crystal  case  functional  remark  ε(+2/+1) − E_VBM (orthorhombic Hf0.5Zr0.5O2) [eV]  ε(+1/0) − E_VBM (orthorhombic Hf0.5Zr0.5O2) [eV]  ε(0/-2) − E_VBM (orthorhombic Hf0.5Zr0.5O2) [eV]
an O vacancy near the interface of orthorhombic Hf0.5Zr0.5O2(100) on amorphous SiO2  4.5 Å into the orthorhombic Hf0.5Zr0.5O2 from interface 2, at a site bonded to 1 Hf + 2 Zr  TASK  one site in one model; the same calculation in HSE06 missed its lab check  2.94  3.66  4.71